Simulation summary

Formula & Space group & Case & Functional & Remark & Result & experiment \\
\hline
indium aluminum antimonide (InAlSb$_2$) & P-4m2, tetragonal & - & SCAN & - & V/N 31.8 Å³/atom & - \\
magnesium tin nitride (MgSnN$_2$) & R3m, rhombohedral & - & GGA-PBEsol & - & lowest ω$_{opt}$(Γ) (< 0 if imaginary) 119.9 cm^-1 & - \\
Sn$_2$Ge$_2$SSe$_3$ & Pm, monoclinic & - & rev-vdW-DF2 & - & formation energy -0.38 eV per atom & - \\
zinc-blende CdSe & F-43m, cubic & - & DFT-LDA & - & computed band gap E$_g$ 0.27 eV & band gap = 1.7 eV (zincblende, 300 K) \\
gallium scandium indium nitride (GaSc$_6$InN$_8$) & C2/m, monoclinic & - & GGA-PBEsol & - & m$_e$* 0.27 m_0 & - \\
In2S3 & R-3c & +2.4% biaxial strain in the (0001) plane, other dimensions held & BLYP & - & lowest ω$_{opt}$(Γ) (< 0 if imaginary) 45.88 cm^-1 & - \\
tantalum tungsten molybdenum nitride (TaWMo$_2$N$_4$) & P3m1, trigonal & uniaxially strained by -1.5% along [0001] & GGA-PBEsol & - & a-axis lattice constant 2.857 Å; c 11.28 Å; theoretical density 12.76 g/cc; average distance from each atom to its closest neighbor 2.145 Å; minimum first-shell distance around N 2.121 Å; d$_{max}$ from N to its first coordination shell 2.242 Å & - \\
SnZnSSe & P-6m2 & at 2 GPa & HSE06@PBE & - & computed band gap E$_g$ 1.22 eV & - \\
FePtAuNi intermetallic & Pmmm, orthorhombic & under 2 GPa & EAM (force field) & - & V/N 13.2 Å³/atom & - \\
manganese aluminum silicide (Mn$_3$AlSi) & Pm-3m, cubic & under 10 GPa & GGA-PBE & - & computed band gap E$_g$ 0.00 eV & - \\
Al$_4$SiO$_8$ & C2/m, monoclinic & under 1.5 GPa & vdW-DF-C09 & doubtful & harmonic mean of the directional hole effective masses 5.115 m_0 & - \\
WMoS$_3$Se & P3m1, trigonal & - & PBE+D3(BJ) & - & V/N 17.9 Å³/atom & - \\
InAlAsSb & Pmm2, orthorhombic & (001)-plane biaxial strain: +1.2% & GGA-PBE & - & total energy per atom referenced to zero strain 1.724 meV per atom; average in-plane stress (σ$_{xx}$ + σ$_{yy}$)/2 (tensile > 0) 0.869 GPa & - \\
Ge$_4$SSe$_2$Te & Pm, monoclinic & - & PW91 & doubtful & m$_e$* 0.23 m_0 & - \\
cobalt nickel silicide (CoNi$_2$Si$_6$) & P-3m1, trigonal & (0001)-plane biaxial strain: +0.5% & GGA-PBE & - & a-axis lattice constant 3.839 Å; c 9.311 Å; theoretical density 4.817 g/cc; average distance from each atom to its closest neighbor 2.320 Å; minimum first-shell distance around Si 2.285 Å; d$_{max}$ from Si to its first coordination shell 2.712 Å & - \\
iron cobalt silicide (FeCoSi$_4$) & R-3m, rhombohedral & (0001)-plane biaxial strain: -2.4% & GGA-PBEsol & - & V/N 12.5 Å³/atom & - \\
RuCu$_3$ intermetallic & Cmmm, orthorhombic & - & GGA-PBEsol & doubtful & DOS near E$_F$ (about ±0.2 eV) 0.406 states/eV per atom & - \\
CdI2-type HfS$_2$ & - & (0001)-plane biaxial strain: +0.5% & DFT-LDA & - & lowest ω$_{opt}$(Γ) (< 0 if imaginary) 153.7 cm^-1 & - \\
In2Al2P3As & R3m & -3.6% biaxial strain in the (0001) plane & RPBE & - & m$_e$* 0.28 m_0 & - \\
Ag$_6$ZnAl intermetallic & P4/mmm, tetragonal & - & GGA-PBE & - & V/N 17.1 Å³/atom & - \\
CsCl-type CsAu & Pm-3m & - & r2SCAN meta-GGA & without LO-TO splitting & ω$_{max}$(Γ) 58 cm^-1 & - \\
MoReS$_2$Se$_2$ & P-6m2, hexagonal & (0001)-plane biaxial strain: +0.5% & GGA-PBE & - & DOS near E$_F$ (about ±0.2 eV) 0.518 states/eV per atom & - \\
NbMoS$_3$Se & P3m1, trigonal & - & GFN1-xTB (tight binding) & doubtful: it relaxed to a cell whose proportions differ from the given one's by over 8% & V/N 17.4 Å³/atom & - \\
InGaAsSb & Pmm2 & +1.2% biaxial strain in the (100) plane & PBE+D3 & - & computed band gap E$_g$ 0.00 eV & - \\